compound & symmetry & case & functional & remark & result \\
\hline
SiO2 on Si0.75Ge0.25(110) strained to Si & - & interstitial H (charge +1; 1.4 Å into the Si0.75Ge0.25 from the interface; nearest its centre are H at 0.0 Å, Si at 1.6 Å and Si at 1.7 Å) in a stack & PBEsol on HSE06 geometries & atoms' shifts narrowly missed their lab check; one small model of the interface & defect-induced initial-state Si 2p core-level shift for one atom 3.3 Å from the defect center 0.38 eV; defect-induced initial-state O 1s core-level shift for one atom 3.8 Å from the defect center 0.30 eV; defect-induced initial-state O 1s core-level shift for one atom 3.9 Å from the defect center 0.29 eV; defect-induced ΔE$_{B}$(Si 2p) (initial state, averaged over 2 atoms 3.9 Å from the defect center) 0.33 eV; defect-induced ΔE$_{B}$(Si 2p) (initial state, averaged over 2 atoms 4.0 Å from the defect center) 0.33 eV; defect-induced initial-state O 1s core-level shift for one atom 4.1 Å from the defect center 0.27 eV \\
BN & F-43m & Ni interstitial, q = +2, spin state 2S = 2 & HSE06 (partly with r2SCAN force constants) + T-matrix & not checked against measurements; the defect's scattering is probably a little low; a charged defect's resonance can depend on the cell's size; leaves out scattering by the defect's spin or reorientation & frequency of the lowest phonon-scattering resonance, sharp or broad, determined from scattering phase shifts 7.1 THz \\
the gas-phase protolysis SiH2(CH3)2 + H2 → SiH3CH3 + CH4 & - & - & PBE0-D3(BJ)//ωB97X-D3(BJ) & the same calculation in ωB97M-V missed its lab check on activation energies & activation enthalpy ΔH‡ at 298 K for the singlet pathway from isolated reactants 279.7 kJ mol⁻¹ \\
dissociation of Al(CH$_{3}$CH(CH$_{2}$)CH$_{3}$)Cl* into Al(CH$_{3}$CH(CH$_{2}$)CH$_{3}$)* and Cl* on Al/Ru-terminated RuAl(110) & - & - & optB88-vdW//rev-vdW-DF2 & the same calculation in rev-vdW-DF2 missed its lab check & forward activation barrier from the adsorbed reactant 0.24 eV \\
reactant adduct in the vapor-phase protolysis step Al(C$_{2}$H$_{5}$)$_{2}$F + HF → Al(C$_{2}$H$_{5}$)F$_{2}$ + C$_{2}$H$_{6}$ & - & multiplicity: singlet & ωB97X-D3(BJ) & - & molar entropy at 298 K and 1 bar referenced to the isolated reactants -139.5 J/(mol K); sum of Hirshfeld charges on the atoms of the first reactant -0.13 e \\
GaN & - & Fe dopant on a Ga site next to a F dopant on a N site, most stable geometry for each charge state & DD-r2SCAN & not checked against measurements & transition level ε(2+/+) measured from the VBM 1.36 eV; pressure dependence of the (+2/+1) level above E$_{V}$, d(E$_{T}$ − E$_{V}$)/dP 3 meV/GPa; linear pressure coefficient of E$_{CBM}$ − ε(+2/+1) 35 meV/GPa \\
In-Ga-Zn oxide (amorphous, 1:1:4 metal atomic ratio) & - & O atom (bonded to 1 In, 1 Ga and 2 Zn at 2.00 to 2.15 Å), melt-quench model no. 6, without defects & HSE06 on r2SCAN geometries & such values missed their lab check; a learned potential made the glass & C_Q (e²qQ/h) of ¹⁷O 2.36 MHz \\
hydroxylated HfO$_{2}$(-111) of the monoclinic phase, with 2.3 terminal and 2.3 bridging OH groups per nm² & - & reaction O-H* + O-Mg(OH)* → (O)2Mg* + H2O (condensation; following O-H* + MgCp2 → O-Mg(C5H5)* + CpH and then O-Mg(C5H5)* + H2O → O-Mg(OH)* + CpH; the grafted Mg is bonded to two O and one OH of the surface), in-plane supercell area of 1.31 nm² & r2SCAN+rVV10 & - & post-reaction HOMO level of the slab relative to E$_{vac}$ (any gaseous by-product removed) -5.83 eV; vacuum-aligned lowest empty level of the slab after reaction and purge of any gaseous product -1.82 eV; shift in the cell's dipole toward the vacuum after the step and purge of any gaseous product, referenced to the pre-step surface -0.05 e Å \\
surface reaction BH$_{3}$* → BH$_{2}$* + H* over Mo(110) in the presence of 2.3 adsorbed acac groups per nm² & - & 1.75 nm² cell, acac: acetylacetonate & r2SCAN+rVV10//rev-vdW-DF2 & the same calculation in rev-vdW-DF2 missed its lab check on clean surfaces' barriers; the layer has a lower arrangement that the search missed; the barrier may be too high, as the path starts above the reactants' lowest state; the clean surface's cell may differ in width & E$_{TS}$(covered) − E$_{TS}$(clean), both relative to the gas phase -0.04 eV \\
fluorinated α-Al2O3(0001), with 10.2 F per nm² & - & reaction Al* + 3 F* + 3 CH3SH(g) → Al vacancy + Al(SCH3)3(g) + 3 HF(g) at a top Al atom (originally bonded to 3 F and 3 O), in a rebuilt form of the surface, 1.37 nm² cell & rev-vdW-DF2//r2SCAN+rVV10 & r2SCAN+rVV10 missed its lab check on which materials etch; the surface has many rebuilt forms, and lower ones may exist & net reaction energy per atom removed 6.29 eV \\
Cr(CO)$_{5}$⁻ + N$_{2}$ dissociation channel of gas-phase Cr(CO)$_{5}$(N$_{2}$)⁻ (a loose complex of fragments) & - & - & ωB97M-V//ωB97X-D3(BJ) & not checked against measurements & 0 K dissociation energy 0.04 eV \\
α-cristobalite SiO$_{2}$(101) with a single-silanol density of 4.9 nm⁻² & - & band of the Si-O stretch of O bonded to Hf and Si (mixed with the Hf-O stretch of O bonded to Hf and Si; one mode per cell) at the reacting site before the step O-HfCl3* + H2O2 → O-HfCl2(OOH)* + HCl (earlier: HfCl4 binds at O-H and loses Cl as HCl), in-plane cell area of 1.6 nm² & PBEsol & not checked against measurements; rough, from few k-points & integrated IR absorption intensity per cell, summed over both in-plane polarisations 270 km/mol \\
Al(CH$_{3}$CH(CH$_{2}$)CH$_{3}$)2(EtCp)(ads) → Al(CH$_{3}$CH(CH$_{2}$)CH$_{3}$)2(ads) + EtCp(ads) on IrAl(110) with mixed Al/Ir termination & - & - & harmonic transition-state theory on rev-vdW-DF2 & this method missed its lab check on barriers; an adsorbate's ring lies on the surface, and has nearly left its metal; no saddle was found on the path & log10 of the forward rate constant in s⁻¹ at 200 °C 8.6; log10 of the forward rate constant in s⁻¹ at 300 °C 9.8; log10 of the forward rate constant in s⁻¹ at 400 °C 10.5 \\
elementary step SiI$_{2}$N(CH$_{3}$)$_{2}$* → N(CH$_{3}$)$_{2}$* + SiI$_{2}$* over Si/Ti-terminated C54-TiSi$_{2}$(131) with lattice axes ordered a < b < c & - & - & harmonic transition-state theory on optB88-vdW//rev-vdW-DF2 & the same calculation in rev-vdW-DF2 missed its lab check on barriers; an adsorbate has partly split; further bonds break past the saddle & log10 of the forward rate constant in s⁻¹ at 200 °C 7.3; log10 of the forward rate constant in s⁻¹ at 300 °C 8.5; log10 of the forward rate constant in s⁻¹ at 400 °C 9.3 \\
O vacancy near the interface of monoclinic ZrO$_{2}$(001) on amorphous SiO$_{2}$ & - & 1.8 Å from interface 2 on the m-ZrO$_{2}$ side, 3-fold Zr-coordinated site & TASK & one site in one model; not converged with the cell's size; the same calculation in HSE06 missed its lab check & Hubbard U of the defect level, U_eff, with q = +1 as the middle charge state 0.14 eV \\
V_In with 2 added H near the a-HfO$_{2}$/a-In$_{2}$O$_{3}$ interface & - & z = 0.8 Å into amorphous In$_{2}$O$_{3}$, with z = 0 at interface 1 & HSE06 & one site in one model & net spin moment, q = -1 0.00 Bohr magnetons \\
anatase (TiO$_{2}$) & - & Cr dopant on a Ti site, net magnetization 1 μB (q = +1), 2 μB (q = 0) & DD-r2SCAN & such barriers missed their lab check, and real ones can be far lower & classical electron-capture energy barrier from the crossing of the configuration-coordinate curves, initial charge +1 0.50 eV; Marcus barrier for electron capture in charge state +1 0.53 eV \\
Zn$_{2}$SnO$_{4}$ (P$_{4122}$):H_O 3.12%, 1.5×10²¹ cm⁻³ & - & neutral dopants in a periodic supercell, site with 3 Zn and 1 Sn neighbours, lattice fixed at the undoped host's r2SCAN values, site symmetry 1, without spin-orbit coupling & TASK on r2SCAN geometries & the same calculation in HSE06 missed its lab check & increase in the optical gap ΔE$_{g}$,opt (undoped host, rigid bands, equal electron density) 1.284 eV; optical mass m$_{opt}$ of the unperturbed host bands filled to the same electron concentration 0.487 m₀; unscreened Drude plasma frequency of the pure host with equivalent rigid-band electron doping 2.09 eV \\
Si(100)(2×1) with two H atoms per dimer (one on each Si) & - & etch step (*Si)2(*SiH)Si• + SF6(g) → (*Si)2(*SiH)SiF + SF5(g) (the dangling bond taking F from SF6), simulation cell of 1.18 nm² & transition-state theory on RPBE//r2SCAN+rVV10 & r2SCAN+rVV10 missed its lab check on barriers; semilocal DFT tends to lower or remove radicals' barriers & log10(r/s⁻¹) for barrier crossing per vacant site from the gas at 1 Torr and 25 °C 1.0; log10(r/s⁻¹) for barrier crossing per vacant site from the gas at 1 Torr and 250 °C 2.2; log10(r/s⁻¹) for barrier crossing per vacant site from the gas at 1 Torr and 600 °C 3.1 \\
Bi_5 on bare Ge(100)-p(2×2) with tilted (buckled) dimers & - & without surface reaction & rev-vdW-DF2 & the same calculation in r2SCAN+rVV10 missed its lab check & E(heaped or upright) − E(flat-lying) 0.30 eV \\
reaction 3 HfSi(s) + Si3H8(g) → 3 HfSi2(s) + 4 H2(g) & - & - & rev-vdW-DF2 & not checked against measurements & ΔE$_{el}$ for the reaction -1.06 eV; reaction free energy at 200 °C with each gas at 1 bar -2.54 eV; reaction free energy at 300 °C with each gas at 1 bar -2.81 eV; reaction free energy at 400 °C with each gas at 1 bar -3.09 eV \\
In-Ga-Zn oxide (amorphous, 10:1:1 metal atomic ratio) & - & In atom (bonded to 6 O; 3.50 Å from the defect) at interstitial H (charge -1; as a hydroxyl; nearest metals Ga at 2.7 Å, Zn at 2.7 Å, In at 2.8 Å, In at 3.0 Å and In at 3.2 Å) & r2SCAN & not checked against measurements; a learned potential made the glass; it may ionize in a larger cell; metals trap two of the electrons, and in HSE06 such forms are almost never as stable as charge +1; includes a lasting rearrangement of the glass; without the cell's charged background, about 0.2 eV higher per unit of positive charge; with the core hole its sign may differ & initial-state In 1s core-level binding energy shift relative to the In average in the defect-free film 0.34 eV; initial-state In 1s core-level shift (CLS) from the same atom's binding energy in the pristine structure 0.37 eV \\
Ti adatom on bare InP(110) & - & - & transition-state theory on HSE06//r2SCAN+rVV10 with r2SCAN+rVV10's prefactor & the same calculation in r2SCAN+rVV10 missed its lab check on barriers; the adatom is metastable, as it's lower once it enters or rearranges the surface; it lies within the top layers, so is no ordinary adatom; assumes that the spin changes freely along the path & surface-diffusion hop rate per path, second-lowest-barrier direction, 25 °C 2.1e-10 s⁻¹; surface-diffusion hop rate per path, second-lowest-barrier direction, 100 °C 7.9e-06 s⁻¹; surface-diffusion hop rate per path, second-lowest-barrier direction, 250 °C 1.3 s⁻¹; surface-diffusion hop rate per path, second-lowest-barrier direction, 400 °C 1100 s⁻¹ \\
hexagonal La$_{2}$O$_{3}$ & P-3m1 & Ni dopant on a La site, net magnetization 6 μB (q = +3), 5 μB (q = +2) & DD-r2SCAN & the same atoms are lower as another defect; the spin is unsure; the host itself traps this carrier about as well & transition level ε(3+/2+) measured from the VBM 0.99 eV; transition level ε(3+/2+) measured down from the CBM 5.04 eV \\
amorphous In-Zn-O with In:Zn = 1:3 & - & O atom (bonded to 2 In and 1 Zn; 2.97 Å from the defect) at an O vacancy (charge +2; the missing O was bonded to 1 In and 3 Zn; nearest metals Zn at 2.2 Å, Zn at 2.4 Å, Zn at 2.4 Å, In at 2.6 Å and Zn at 3.1 Å) & r2SCAN & not checked against measurements; a learned potential made the glass; without the cell's charged background, about 0.2 eV higher per unit of positive charge; with the core hole its sign may differ & initial-state O 1s core-level binding energy shift relative to the O average in the defect-free film -0.42 eV; initial-state O 1s core-level shift (CLS) from the same atom's binding energy in the pristine structure 0.30 eV \\
Mo(NH$_{3}$)(PF$_{3}$)* dissociation to Mo(PF$_{3}$)* + NH$_{3}$* on β-Mo$_{2}$N(001) (Mo/N termination) & - & - & harmonic transition-state theory on rev-vdW-DF2 & this method missed its lab check on barriers; the program warned about an electronic state & log10 of the reverse rate coefficient in s⁻¹ per surface site at 300 °C, for unit coverages of the reacting species 6.0 \\
wurtzite ZnO with Ca on 8.33% of the cation sites & - & (0001) film at +2% biaxial strain, one quasi-random Zn44Ca4O48 cell, uniform polarization reversal through the layered hexagonal structure & LDA & the same calculation in r2SCAN+rVV10 missed its lab check; real films switch at far lower fields & intrinsic switching field from the maximum slope of the energy path, forward 18.8 MV/cm; intrinsic coercive field from the maximum slope of the switching path, backward 18.8 MV/cm \\
wurtzite AlN & P63mc & Ca on Al's site, charge 0, spin 1/2, about Cs symmetry, nucleus: Al with 4 N at 1.88 to 1.90 Å, 3.27 Å from the atom with the most spin & r2SCAN on HSE06 geometries & - & ²⁷Al quadrupolar coupling constant 1.77 MHz; integrated spin magnetization in the atom's Voronoi volume -0.001 electrons \\
an interstitial O2 molecule in amorphous In-Ga oxide (In:Ga = 1:5) & - & mean over sites beside voids & HSE06 & a learned potential made the glass; not checked against measurements, and a related check on crystals missed & effective correlation energy U_eff 0.37 eV \\
HI adsorbed on Rh(111) precovered with 11.9 F per nm² & - & 1.01 nm² cell & rev-vdW-DF2 & an adsorbed state may be short-lived & nearest surface Rh distance from adsorbate I 2.65 Å; iodine–hydrogen bond length in the adsorbate 1.65 Å \\
HfB2 & P6/mmm & Sc on Hf's site, rich limits set by the pure elements or spontaneous vacancies, ignoring other compounds & optB86b-vdW on r2SCAN geometries & not checked against measurements; may not be converged with the cell's size & Sc impurity formation energy in the Hf-rich limit, referenced to bulk Sc -0.13 eV; Sc impurity formation energy in the B-rich limit, referenced to bulk Sc -3.25 eV \\
HfZrO4 & Pc & F on O's site next to Y on Zr's site, an ordered alloy, in its lowest form at each charge & HSE06 & not checked against measurements & thermodynamic transition level ε(0/-2) relative to the valence band maximum at a hydrostatic volumetric strain of -1.5% 5.487 eV; thermodynamic transition level ε(0/-2) relative to the valence band maximum at a hydrostatic volumetric strain of +1.5% 5.406 eV; (0/-2) charge transition level above the VBM at -2% biaxial strain in the (001) plane 5.413 eV; (0/-2) charge transition level above the VBM at +2% biaxial strain in the (001) plane 5.465 eV; (0/-2) charge transition level above the VBM at -1% strain under uniaxial stress along [100] 5.420 eV; (0/-2) charge transition level above the VBM at +1% strain under uniaxial stress along [100] 5.466 eV \\